Relaxed structures from a DFT study of Nb on Hf's site near the interface of amorphous HfO2 on amorphous SiO2

They can include metastable forms and reference structures, such as a clean host or a free molecule. Learned potentials proposed many of the starting structures, and made any amorphous part.

A periodic cell (Hf39NbO150Si35, net moment 1 μB), relaxed in r2SCAN:
225
Lattice="11 0 0 0 11 0 0 0 24.3671" pbc="T T T"
O 7.03 3.679 0.069
Si 7.984 2.358 0.178
Hf 8.042 7.341 0.157
Nb 3.326 10.785 0.206
O 1.23 3.237 0.55
O 0.833 8.724 0.617
O 7.008 1.244 0.911
Hf 4.343 7.616 0.867
O 9.304 2.785 1.068
Hf 10.599 4.595 1.141
O 1.683 0.269 1.248
O 6.262 7.985 1.237
O 9.035 8.706 1.403
Hf 10.835 10.421 1.405
O 8.731 5.808 1.481
Hf 7.254 10.07 1.474
O 4.002 0.908 1.829
O 3.426 9.282 1.838
O 8.996 0.133 1.978
Hf 2.246 2.107 2.068
O 0.663 5.847 2.265
O 3.455 6.713 2.443
O 4.15 3.377 2.51
Hf 5.654 1.953 2.683
O 0.153 1.339 2.861
O 5.821 10.789 2.914
O 7.376 3.009 2.956
O 0.193 9.147 3.017
Hf 9.235 1.868 3.095
O 9.819 4.108 3.22
Hf 7.91 4.963 3.208
Hf 1.623 7.631 3.165
O 7.532 9.135 3.304
O 1.488 3.43 3.398
Hf 9.331 8.286 3.407
Hf 3.718 10.446 3.467
O 5.988 5.5 3.621
Hf 4.017 5.102 3.656
O 2.545 1.002 3.901
Hf 0.392 4.979 4.317
O 8.349 6.663 4.325
O 8.164 0.59 4.354
O 10.918 7.091 4.377
O 2.752 8.746 4.423
O 5.364 1.688 4.618
O 2.198 5.97 4.558
Hf 6.655 10.101 4.84
Hf 1.124 1.956 4.991
O 10.006 2.299 5.147
O 4.664 10.174 5.197
O 3.883 3.878 5.297
O 9.281 9.089 5.309
O 7.653 4.415 5.43
O 6.141 8.168 5.433
O 4.481 6.281 5.554
O 0.291 0.142 5.68
Hf 6.548 6.218 5.689
O 1.279 3.865 5.807
O 10.185 5.284 6.014
Hf 9.203 0.314 6.06
Hf 4.112 8.361 6.105
Hf 9.835 7.287 6.2
Hf 4.457 2.2 6.324
O 2.431 1.633 6.597
Hf 9.093 3.595 6.559
Hf 2.758 5.144 6.566
O 7.295 10.631 6.686
O 8.055 6.792 7.049
O 8.381 1.812 7.135
O 0.465 8.017 7.117
Hf 0.822 10.058 7.234
O 2.775 9.709 7.322
O 3.145 7.014 7.425
O 4.889 0.552 7.513
O 5.926 2.879 7.574
O 9.796 10.298 7.756
O 3.429 3.678 7.915
O 5.079 8.731 7.869
O 10.999 3.031 7.979
O 1.259 5.486 8.017
O 5.835 5.76 8.041
Hf 6.771 0.965 8.211
Hf 1.827 2.234 8.484
O 8.796 4.234 8.462
O 0.886 0.452 8.684
Hf 1.673 7.391 8.784
Hf 7.792 6.025 8.932
Hf 4.025 10.325 8.921
Hf 5.114 3.996 9.217
Hf 10.82 4.612 9.213
O 9.79 6.479 9.243
Hf 4.903 7.356 9.312
O 3.329 1.261 9.477
O 8.432 1.109 9.634
O 3.185 8.473 9.642
O 0.424 8.924 9.568
O 6.095 10.431 9.572
Hf 10.084 10.789 9.724
O 6.936 7.586 9.793
O 3.793 5.772 9.896
O 5.965 2.19 10.029
O 1.385 3.519 10.25
O 6.871 4.619 10.173
O 1.071 6.255 10.487
Hf 7.969 2.898 10.565
O 9.056 9.253 10.643
O 9.835 3.689 10.874
Hf 10.406 7.66 10.882
O 3.991 3.624 10.986
Hf 7.048 9.341 10.982
O 10.826 0.888 11.137
O 3.888 10.565 11.236
O 5.12 8.309 11.271
Hf 4.19 1.65 11.365
Hf 2.591 5.05 11.426
Hf 0.269 2.607 11.875
O 8.975 6.626 11.9
Si 4.174 9.286 12.18
O 7.336 10.876 12.155
O 2.367 1.873 12.314
O 7.838 2.424 12.429
O 0.352 7.907 12.563
O 5.417 1.546 12.888
O 1.031 4.343 12.95
Si 6.983 1.174 13.038
O 3.482 5.896 12.975
O 7.259 8.201 12.977
O 2.922 8.678 12.998
Si 8.395 7.05 13.325
O 5.207 9.728 13.387
Si 1.848 1.423 13.82
O 0.321 1.908 13.76
O 1.981 10.852 13.986
Si 0.059 7.614 14.114
Si 6.153 8.661 14.139
O 9.643 4.158 14.239
O 7.708 5.862 14.172
Si 4.312 6.031 14.348
O 9.456 7.8 14.304
Si 0.241 4.564 14.401
O 5.349 7.298 14.396
Si 2.309 9.342 14.361
O 7.41 0.906 14.576
O 5.061 4.604 14.58
O 0.43 6.145 14.633
O 2.794 2.173 14.873
O 0.975 8.65 14.936
Si 8.406 4.75 15.134
O 7.021 9.375 15.304
O 3.403 9.298 15.55
O 7.216 3.803 15.735
O 3.45 6.281 15.718
O 0.697 3.878 15.791
Si 7.634 10.847 15.753
Si 5.597 3.908 15.95
O 4.935 2.455 16.265
O 9.184 10.898 16.256
Si 3.382 2.006 16.366
O 9.152 5.421 16.402
O 0.281 1.434 16.849
O 3.079 0.516 16.882
Si 3.347 9.945 17.029
O 6.809 0.281 17.067
Si 0.873 2.95 17.099
O 5.059 4.83 17.194
Si 4.182 6.208 17.172
O 2.477 2.925 17.354
O 5.292 7.362 17.417
Si 9.979 0.66 17.456
O 4.745 9.841 17.748
Si 8.928 5.721 17.965
O 2.338 9.09 17.957
O 7.61 6.572 18.145
O 9.115 1.821 18.223
Si 6.149 10.38 18.214
O 3.069 6.49 18.317
O 0.131 3.484 18.446
O 10.187 6.547 18.526
Si 6.426 7.524 18.562
O 6.999 9.042 18.555
O 10.338 10.592 18.626
O 8.684 4.352 18.781
Si 2.582 7.886 19.027
Si 9.663 3.11 19.053
O 5.944 0.265 19.527
O 1.204 7.616 19.761
Si 10.665 7.23 19.902
O 5.891 7.09 20.033
Si 9.853 10.197 20.127
O 3.645 8.371 20.165
O 9.842 8.587 20.24
O 8.374 10.75 20.462
Si 6.977 0.509 20.724
O 9.656 2.856 20.666
O 7.176 2.096 20.825
O 10.494 6.167 21.119
Si 4.715 7.536 21.057
O 10.86 10.88 21.198
Si 8.35 2.852 21.633
O 3.925 6.26 21.665
O 7.815 4.326 22.009
O 6.283 10.973 22.075
O 5.415 8.469 22.208
Si 0.401 0.324 22.646
O 0.947 1.87 22.58
O 5.2 4.221 22.658
Si 10.678 6.585 22.678
O 1.032 7.527 22.664
O 2.597 4.091 22.76
Si 3.87 5.137 22.851
O 8.545 2.039 23.04
Si 6.11 9.692 23.014
O 1.703 10.288 22.952
Si 6.685 4.626 23.146
O 9.422 7.439 23.159
Si 1.962 2.778 23.476
O 6.765 6.157 23.566
Si 1.605 8.707 23.583
O 10.79 5.322 23.701
O 3.215 8.632 23.806
O 7.493 9.322 23.778
O 10.437 0.037 23.884
O 3.099 1.732 24.004
O 3.915 5.931 24.25
O 5.246 10.16 24.335

A periodic cell (Hf39NbO150Si35, charge +1), relaxed in r2SCAN:
225
Lattice="11 0 0 0 11 0 0 0 24.3671" pbc="T T T"
O 7.033 3.681 0.085
Si 7.984 2.356 0.176
Hf 8.025 7.36 0.165
Nb 3.296 10.772 0.171
O 1.323 3.161 0.532
O 0.81 8.7 0.637
O 6.998 1.241 0.9
Hf 4.319 7.585 0.879
O 9.305 2.78 1.071
Hf 10.566 4.593 1.139
O 1.691 0.229 1.178
O 6.212 8.041 1.222
O 9.02 8.723 1.413
Hf 10.795 10.412 1.425
O 8.737 5.812 1.483
Hf 7.251 10.097 1.492
O 3.944 0.908 1.756
O 3.494 9.333 1.793
O 8.972 0.14 1.988
Hf 2.168 2.076 2.133
O 0.655 5.806 2.275
O 3.426 6.718 2.448
O 4.098 3.356 2.527
Hf 5.628 1.962 2.679
O 0.141 1.282 2.779
O 5.796 10.812 2.899
O 7.36 2.986 2.956
O 0.173 9.133 3.028
Hf 9.23 1.872 3.116
O 9.796 4.092 3.225
Hf 7.889 4.952 3.222
Hf 1.578 7.595 3.194
O 7.512 9.148 3.313
O 1.43 3.381 3.439
Hf 9.301 8.278 3.43
Hf 3.712 10.431 3.479
O 5.968 5.486 3.603
Hf 4.002 5.097 3.67
O 2.513 0.963 3.913
Hf 0.366 4.95 4.346
O 8.32 6.658 4.321
O 8.168 0.589 4.366
O 10.89 7.067 4.383
O 2.762 8.741 4.38
O 5.34 1.69 4.609
O 2.172 5.956 4.563
Hf 6.642 10.112 4.858
Hf 1.137 1.939 5.076
O 10.027 2.294 5.144
O 4.653 10.178 5.204
O 3.869 3.872 5.295
O 9.276 9.076 5.322
O 7.647 4.41 5.421
O 6.132 8.169 5.434
O 4.472 6.277 5.547
O 0.297 0.129 5.729
Hf 6.54 6.219 5.708
O 1.278 3.863 5.833
O 10.171 5.275 6.031
Hf 9.207 0.289 6.078
Hf 4.107 8.361 6.118
Hf 9.838 7.28 6.23
Hf 4.468 2.21 6.345
O 2.444 1.635 6.63
Hf 9.079 3.584 6.578
Hf 2.759 5.14 6.584
O 7.29 10.624 6.692
O 8.386 1.797 7.133
O 8.048 6.796 7.051
O 0.479 8.001 7.116
O 2.775 9.716 7.321
Hf 0.815 10.039 7.299
O 3.145 7.014 7.424
O 4.894 0.559 7.516
O 5.942 2.887 7.574
O 9.779 10.291 7.78
O 3.442 3.676 7.919
O 5.079 8.732 7.867
O 10.992 3.029 7.979
O 1.269 5.474 8.025
O 5.842 5.767 8.032
Hf 6.771 0.971 8.227
Hf 1.827 2.24 8.527
O 8.783 4.231 8.469
O 0.874 0.467 8.717
Hf 1.684 7.377 8.8
Hf 7.795 6.037 8.943
Hf 4.032 10.329 8.932
Hf 5.116 4.005 9.23
Hf 10.816 4.611 9.217
O 9.802 6.488 9.21
Hf 4.906 7.36 9.319
O 3.337 1.262 9.485
O 0.437 8.926 9.541
O 8.434 1.133 9.638
O 3.19 8.478 9.639
O 6.096 10.437 9.573
Hf 10.063 10.82 9.749
O 6.938 7.601 9.785
O 3.791 5.778 9.895
O 5.969 2.201 10.029
O 6.865 4.64 10.183
O 1.381 3.515 10.255
O 1.068 6.25 10.492
Hf 7.967 2.923 10.573
O 9.061 9.262 10.643
O 9.837 3.705 10.878
Hf 10.41 7.67 10.871
O 3.991 3.629 10.991
Hf 7.049 9.344 10.992
O 10.814 0.897 11.168
O 3.893 10.568 11.24
O 5.119 8.312 11.268
Hf 4.188 1.653 11.384
Hf 2.594 5.053 11.447
Hf 0.262 2.618 11.901
O 8.972 6.627 11.86
O 7.349 10.895 12.134
Si 4.178 9.288 12.187
O 2.365 1.885 12.32
O 7.844 2.444 12.433
O 0.352 7.913 12.548
O 5.429 1.551 12.891
Si 6.998 1.183 13.034
O 1.046 4.352 12.956
O 3.491 5.903 12.982
O 7.264 8.197 12.956
O 2.928 8.681 13.004
Si 8.397 7.037 13.294
O 5.225 9.729 13.381
Si 1.856 1.432 13.832
O 0.328 1.918 13.778
O 1.998 10.861 13.982
O 7.708 5.842 14.126
Si 0.061 7.622 14.102
Si 6.171 8.658 14.133
O 9.663 4.17 14.242
O 9.454 7.783 14.277
Si 0.258 4.58 14.412
Si 4.324 6.035 14.357
O 5.365 7.299 14.396
Si 2.31 9.35 14.364
O 7.449 0.902 14.558
O 5.066 4.604 14.583
O 0.452 6.161 14.629
O 2.807 2.181 14.878
O 0.962 8.672 14.922
Si 8.408 4.756 15.118
O 7.054 9.368 15.285
O 3.398 9.296 15.557
O 7.228 3.801 15.722
O 3.472 6.292 15.731
Si 7.661 10.842 15.736
O 0.713 3.9 15.803
Si 5.61 3.907 15.951
O 4.951 2.454 16.267
O 9.201 10.893 16.261
Si 3.399 2.009 16.372
O 9.123 5.463 16.383
O 0.298 1.447 16.836
O 3.092 0.519 16.886
O 6.802 0.281 17.022
Si 3.347 9.946 17.035
Si 0.894 2.959 17.102
O 5.08 4.83 17.197
Si 4.21 6.213 17.182
Si 10.01 0.659 17.45
O 2.497 2.93 17.359
O 5.331 7.357 17.427
O 4.746 9.83 17.756
Si 8.939 5.722 17.958
O 2.336 9.095 17.967
O 9.142 1.805 18.237
O 7.647 6.591 18.219
Si 6.154 10.393 18.182
O 3.1 6.504 18.33
O 0.152 3.481 18.454
O 10.223 6.521 18.508
O 7.015 9.068 18.548
Si 6.451 7.548 18.579
O 10.398 10.588 18.61
O 8.698 4.339 18.75
Si 9.681 3.108 19.049
Si 2.585 7.891 19.032
O 5.97 0.319 19.472
O 1.212 7.604 19.774
Si 10.67 7.219 19.884
O 5.906 7.143 20.057
Si 9.876 10.187 20.094
O 3.632 8.387 20.187
O 9.839 8.577 20.21
O 8.411 10.784 20.406
Si 7.013 0.54 20.66
O 9.673 2.88 20.671
O 7.196 2.124 20.815
O 10.472 6.165 21.111
Si 4.707 7.549 21.063
O 10.872 10.833 21.206
Si 8.365 2.873 21.633
O 3.93 6.252 21.651
O 7.833 4.346 22.034
O 6.327 10.96 21.994
O 5.368 8.474 22.255
Si 0.373 0.312 22.649
O 0.921 1.852 22.579
O 2.632 4.038 22.738
O 5.214 4.222 22.667
Si 10.652 6.561 22.67
O 1.016 7.502 22.668
Si 3.874 5.124 22.828
O 8.55 2.048 23.04
Si 6.101 9.732 22.969
O 1.694 10.28 22.995
Si 6.694 4.63 23.162
O 9.408 7.426 23.175
Si 2.003 2.717 23.433
O 6.749 6.158 23.607
Si 1.553 8.678 23.595
O 10.78 5.301 23.697
O 3.15 1.562 23.771
O 7.439 9.354 23.802
O 10.422 0.01 23.893
O 3.17 8.681 23.851
O 3.874 5.936 24.222
O 5.162 10.334 24.198

A periodic cell (Hf39NbO150Si35, net moment 1 μB), relaxed in r2SCAN:
225
Lattice="11 0 0 0 11 0 0 0 24.3671" pbc="T T T"
O 7.026 3.864 0.042
Hf 7.915 7.479 0.143
Nb 3.124 10.708 0.053
Si 7.879 2.477 0.155
O 1.264 9.661 0.366
O 1.109 3.493 0.63
O 6.824 1.407 0.841
O 1.913 7.293 1.044
Hf 4.239 7.579 0.971
O 9.193 2.897 1.067
Hf 10.492 4.646 1.182
O 6.16 8.133 1.164
O 9.047 8.903 1.25
Hf 10.587 10.487 1.24
Hf 7.12 10.18 1.413
O 8.666 6.173 1.74
O 8.799 0.304 1.829
O 3.856 0.885 1.848
O 3.444 9.367 1.806
Hf 2.203 2.155 2.062
O 0.175 1.163 2.311
O 0.598 5.704 2.413
O 4.035 3.381 2.54
Hf 5.564 1.963 2.646
O 3.683 6.759 2.712
O 0.152 8.99 2.7
O 5.798 10.83 2.897
Hf 9.209 1.905 3.041
O 7.348 2.965 2.993
Hf 1.636 7.53 3.098
O 9.754 4.078 3.235
Hf 9.299 8.139 3.221
O 7.545 9.109 3.177
Hf 7.885 4.963 3.335
O 1.344 3.288 3.495
Hf 3.673 10.44 3.468
O 5.994 5.427 3.737
O 2.387 0.935 3.85
Hf 4.035 5.081 3.752
O 8.2 0.571 4.286
O 10.886 7.076 4.346
Hf 0.37 4.934 4.378
O 8.32 6.652 4.439
O 2.711 8.755 4.408
O 5.27 1.694 4.587
O 2.183 5.891 4.602
Hf 6.69 10.017 4.776
Hf 1.194 1.944 5.125
O 10.079 2.244 5.068
O 9.262 9.078 5.159
O 4.705 10.132 5.162
O 3.864 3.839 5.372
O 6.14 8.116 5.405
O 7.686 4.383 5.491
O 4.478 6.243 5.627
O 0.326 0.096 5.672
Hf 6.549 6.192 5.804
O 1.285 3.844 5.903
Hf 9.233 0.24 5.981
O 10.178 5.281 6.049
Hf 9.802 7.316 6.122
Hf 4.094 8.342 6.072
Hf 4.502 2.18 6.358
Hf 9.154 3.542 6.587
Hf 2.758 5.122 6.623
O 7.308 10.591 6.617
O 2.492 1.591 6.655
O 8.432 1.747 7.077
O 8.079 6.82 7.103
O 0.444 7.983 7.103
Hf 0.833 10.009 7.235
O 2.792 9.695 7.322
O 3.111 7.016 7.421
O 4.925 0.511 7.514
O 5.984 2.837 7.593
O 9.794 10.252 7.72
O 5.084 8.681 7.849
O 0.003 2.992 7.997
O 3.455 3.643 7.967
O 5.871 5.731 8.033
O 1.274 5.455 8.081
Hf 6.821 0.901 8.174
Hf 1.851 2.207 8.54
O 8.807 4.195 8.463
O 0.883 0.429 8.667
Hf 1.671 7.376 8.792
Hf 4.055 10.289 8.916
Hf 7.829 6.004 8.957
Hf 5.141 3.963 9.241
Hf 10.825 4.576 9.242
O 9.805 6.424 9.328
Hf 4.923 7.334 9.32
O 3.342 1.212 9.489
O 6.135 10.383 9.548
O 8.447 1.087 9.602
O 3.203 8.447 9.646
O 0.433 8.913 9.55
Hf 10.095 10.768 9.696
O 6.951 7.548 9.817
O 3.837 5.74 9.901
O 5.974 2.154 10.051
O 6.897 4.591 10.186
O 1.398 3.492 10.267
O 1.114 6.267 10.536
Hf 7.98 2.863 10.561
O 9.075 9.232 10.633
O 9.847 3.653 10.889
Hf 10.443 7.659 10.918
O 4.006 3.593 10.994
Hf 7.073 9.315 10.987
O 10.831 0.871 11.114
O 3.926 10.539 11.244
O 5.143 8.285 11.282
Hf 4.22 1.621 11.378
Hf 2.614 5.031 11.437
Hf 0.283 2.57 11.898
O 9.052 6.625 11.976
O 7.351 10.873 12.13
Si 4.21 9.267 12.197
O 2.385 1.855 12.319
O 7.86 2.409 12.429
O 0.37 8.023 12.585
O 5.438 1.532 12.906
O 1.043 4.327 12.948
Si 7.005 1.159 13.036
O 3.515 5.877 12.973
O 7.3 8.2 12.988
O 2.972 8.66 13.036
Si 8.45 7.078 13.381
O 5.252 9.723 13.391
Si 1.887 1.417 13.836
O 0.349 1.871 13.774
O 2.059 10.85 14.009
Si 0.097 7.674 14.13
Si 6.189 8.654 14.149
O 7.757 5.907 14.244
O 9.668 4.175 14.283
Si 4.341 6.028 14.348
Si 0.266 4.595 14.396
O 5.376 7.296 14.395
O 9.497 7.861 14.35
Si 2.38 9.342 14.399
O 7.455 0.884 14.562
O 5.102 4.611 14.593
O 0.455 6.18 14.579
O 2.826 2.197 14.873
O 1.041 8.661 14.979
Si 8.448 4.782 15.195
O 7.067 9.358 15.311
O 3.479 9.309 15.585
O 3.458 6.288 15.701
O 7.25 3.841 15.789
O 0.758 3.934 15.783
Si 7.666 10.839 15.754
Si 5.625 3.933 15.978
O 4.963 2.478 16.285
O 9.203 10.928 16.285
Si 3.409 2.027 16.372
O 9.21 5.451 16.456
O 0.293 1.501 16.826
O 3.088 0.534 16.872
O 6.794 0.27 17.032
Si 0.906 3.003 17.093
Si 3.363 9.967 17.061
O 5.064 4.865 17.203
Si 4.167 6.231 17.168
O 2.508 2.951 17.357
O 5.246 7.413 17.431
Si 10.005 0.726 17.459
O 2.318 9.099 17.937
O 4.723 9.899 17.856
Si 8.918 5.788 18.006
O 7.537 6.552 18.108
O 9.142 1.895 18.219
Si 6.171 10.401 18.223
O 3.034 6.496 18.295
O 0.165 3.547 18.436
O 10.101 6.703 18.589
Si 6.396 7.543 18.569
O 7.004 9.05 18.56
O 10.399 10.686 18.637
O 8.729 4.423 18.838
Si 2.566 7.898 19.011
Si 9.705 3.171 19.064
O 6.054 0.339 19.501
O 1.216 7.607 19.787
O 5.871 7.116 20.046
Si 10.656 7.345 19.956
O 3.635 8.402 20.122
Si 9.972 10.355 20.173
O 9.944 8.749 20.326
O 8.489 10.902 20.517
Si 7.063 0.634 20.7
O 9.72 2.911 20.677
O 7.233 2.228 20.754
Si 4.704 7.634 21.059
O 0.038 0.068 21.162
O 10.451 6.293 21.176
Si 8.392 2.944 21.616
O 3.926 6.398 21.765
O 6.323 0.155 22.041
O 7.887 4.434 21.973
O 5.405 8.661 22.108
O 0.89 2.251 22.543
O 5.255 4.301 22.531
Si 0.626 0.618 22.564
Si 10.495 6.695 22.742
O 2.14 10.988 22.785
O 2.643 4.233 22.872
Si 3.955 5.213 22.882
O 8.474 2.132 23.038
O 0.866 7.565 22.96
Si 6.014 9.888 22.956
Si 6.719 4.74 23.06
O 9.266 7.629 23.115
O 6.78 6.276 23.458
Si 1.859 3.013 23.582
O 3.255 8.62 23.727
O 10.621 0.309 23.79
O 10.469 5.428 23.764
O 7.364 9.477 23.771
Si 1.72 8.223 24.128
O 5.103 10.441 24.212
O 4.127 5.878 24.333
O 2.783 1.897 24.359

A periodic cell (Hf39NbO150Si35, charge -1), relaxed in r2SCAN:
225
Lattice="11 0 0 0 11 0 0 0 24.3671" pbc="T T T"
O 7.017 3.699 0.01
Si 8.062 2.471 0.21
Hf 7.726 7.339 0.317
O 0.646 8.977 0.382
O 1.112 3.566 0.6
O 4.171 9.781 0.657
O 7.167 1.336 1.004
O 9.322 2.933 1.139
Hf 4.077 7.634 1.073
Hf 10.472 4.785 1.226
O 2.105 0.317 1.368
O 5.993 7.667 1.395
Hf 0.172 10.619 1.434
O 4.285 1.24 1.527
O 8.826 8.685 1.464
O 8.568 5.92 1.638
Hf 7.517 10.278 1.642
O 9.28 0.219 1.931
Hf 2.418 2.374 1.982
O 0.569 6.007 2.332
O 2.905 8.86 2.508
O 4.28 3.442 2.619
O 3.31 6.501 2.557
O 0.337 1.499 2.796
Hf 5.773 2.038 2.798
O 5.841 10.886 2.78
O 0.159 9.115 2.939
Hf 3.728 10.597 2.859
O 7.439 3.093 3.024
Hf 9.352 1.983 3.097
O 9.822 4.202 3.265
O 1.653 3.606 3.401
Hf 7.874 5.042 3.391
Hf 9.335 8.284 3.42
Hf 1.61 7.656 3.477
O 7.569 9.289 3.464
O 2.803 1.196 3.74
Hf 3.994 5.102 3.802
O 5.969 5.524 3.774
O 8.194 0.688 4.228
Hf 0.389 4.976 4.417
O 8.264 6.765 4.478
O 10.787 7.031 4.455
O 5.532 1.522 4.739
O 4.365 9.966 4.719
O 2.156 5.95 4.761
Hf 6.405 10.238 4.812
Hf 1.271 1.973 4.886
O 10.089 2.376 5.084
O 2.067 8.648 5.199
O 9.499 9.111 5.302
O 0.326 0.204 5.424
O 3.936 3.837 5.409
O 7.662 4.461 5.533
O 6.061 8.276 5.49
O 4.432 6.33 5.617
Hf 6.498 6.336 5.786
Hf 9.245 0.256 5.925
O 1.297 3.804 5.858
O 10.195 5.266 6.135
Hf 3.995 8.399 6.142
Hf 9.781 7.28 6.266
Hf 4.49 2.138 6.375
O 2.487 1.565 6.538
Hf 9.111 3.548 6.577
O 7.316 10.602 6.57
Hf 2.763 5.091 6.685
Hf 0.967 9.833 6.722
O 8.441 1.728 7.064
O 8.017 6.836 7.15
O 0.407 7.91 7.256
O 2.826 9.683 7.4
O 4.926 0.424 7.453
O 5.972 2.774 7.632
O 3.174 6.96 7.553
O 9.924 10.204 7.564
O 5.069 8.671 7.889
O 0.014 2.951 8.024
O 3.442 3.562 7.972
O 1.285 5.435 8.102
O 5.826 5.686 8.061
Hf 6.834 0.869 8.165
O 0.991 0.232 8.344
Hf 1.795 2.039 8.459
O 8.796 4.13 8.498
Hf 1.671 7.368 8.861
Hf 7.792 5.933 8.975
Hf 4.039 10.273 8.97
Hf 10.846 4.532 9.244
Hf 5.119 3.912 9.259
O 9.777 6.376 9.325
Hf 4.888 7.294 9.32
O 3.348 1.186 9.503
O 6.135 10.364 9.544
Hf 10.273 10.62 9.5
O 8.468 1.008 9.559
O 3.199 8.445 9.711
O 0.454 8.869 9.698
O 6.923 7.479 9.837
O 3.814 5.7 9.944
O 5.979 2.094 10.067
O 6.885 4.518 10.194
O 1.433 3.487 10.269
Hf 8.02 2.786 10.493
O 9.072 9.191 10.538
O 1.089 6.236 10.573
O 0.076 0.918 10.74
O 9.867 3.599 10.887
Hf 10.399 7.608 10.934
Hf 7.095 9.281 10.936
O 4.032 3.557 11.034
O 5.151 8.267 11.3
O 3.931 10.519 11.287
Hf 4.268 1.59 11.396
Hf 2.604 4.976 11.444
Hf 0.322 2.499 11.814
O 9.03 6.559 12.009
Si 4.212 9.231 12.219
O 7.343 10.782 12.151
O 2.429 1.815 12.335
O 7.946 2.307 12.371
O 0.3 8.07 12.601
O 5.502 1.511 12.928
O 1.02 4.248 12.945
Si 7.066 1.104 13.021
O 3.482 5.828 13.014
O 7.283 8.153 12.991
O 2.972 8.602 13.056
Si 8.418 7.027 13.399
O 5.221 9.691 13.441
O 0.321 1.735 13.673
Si 1.873 1.349 13.813
O 2.083 10.792 14.025
Si 0.057 7.663 14.129
O 7.717 5.846 14.243
Si 6.185 8.618 14.151
O 9.655 4.13 14.327
Si 0.249 4.571 14.371
Si 4.329 5.992 14.369
O 5.37 7.258 14.417
O 9.457 7.806 14.387
Si 2.376 9.281 14.418
O 7.575 0.835 14.538
O 0.436 6.157 14.513
O 5.087 4.569 14.611
O 2.76 2.138 14.896
O 1.024 8.618 14.998
Si 8.416 4.738 15.202
O 7.08 9.32 15.308
O 3.453 9.245 15.63
O 3.478 6.25 15.749
Si 7.699 10.793 15.743
O 7.236 3.768 15.788
O 0.779 3.978 15.78
Si 5.612 3.873 15.98
O 4.929 2.425 16.279
Si 3.377 1.965 16.376
O 9.217 10.819 16.357
O 9.12 5.47 16.461
O 0.288 1.539 16.666
O 3.064 0.477 16.909
O 6.75 0.276 16.954
Si 0.911 3.007 17.055
Si 3.342 9.905 17.103
O 5.096 4.811 17.222
Si 4.213 6.184 17.199
Si 10.104 0.702 17.403
O 2.503 2.917 17.36
O 5.29 7.369 17.46
O 4.713 9.868 17.901
Si 8.896 5.754 18.028
O 2.306 9.013 17.979
O 9.186 1.844 18.137
Si 6.188 10.384 18.156
O 7.522 6.485 18.301
O 0.176 3.483 18.434
O 3.113 6.441 18.358
O 7.084 9.051 18.395
O 10.102 6.675 18.554
Si 6.429 7.583 18.592
O 10.801 10.788 18.562
O 8.738 4.355 18.804
Si 9.703 3.102 19.031
Si 2.557 7.814 19.059
O 6.169 0.254 19.491
O 1.232 7.379 19.822
Si 10.641 7.298 19.941
O 8.805 0.049 20.081
O 5.916 7.393 20.121
Si 10.267 10.4 20.055
O 3.559 8.432 20.181
O 10.125 8.808 20.204
Si 7.325 0.336 20.596
O 9.633 2.813 20.637
O 7.204 1.853 21.087
Si 4.666 7.699 21.104
O 0.182 0.031 21.245
O 10.16 6.341 21.152
O 3.967 6.36 21.645
Si 8.373 2.794 21.67
O 7.119 10.186 21.691
O 7.705 4.24 21.902
O 5.12 8.626 22.372
O 0.971 2.273 22.514
Si 0.723 0.648 22.648
O 5.104 4.244 22.66
O 2.458 4.478 22.74
Si 10.289 6.641 22.752
Si 6.079 9.858 22.849
O 2.244 0.005 22.925
Si 3.872 5.292 22.857
O 0.826 7.238 22.856
O 5.171 0.21 23.051
O 8.711 2.127 23.122
Si 6.631 4.611 23.07
O 9.142 7.613 23.274
O 6.756 6.148 23.427
Si 1.825 3.217 23.509
O 10.288 5.32 23.709
Si 1.66 8.087 23.938
O 10.851 0.378 23.952
Nb 3.643 0.357 24.161
O 3.035 2.328 24.17
O 6.953 9.482 24.162
O 3.973 6.038 24.267
